DFT results

Calculations on the (101) surface of LaTaO4 (space group I41/a) (4.9 Å film) with PBEsol yield an ionization potential of 6.91 eV.